Simulation summary

HSE12s predicts that the (100) surface of Ti2BN (Cmcm) (4.7 Å film) has a density of states within about 0.2 eV of the Fermi level of 0.507 states/eV per atom.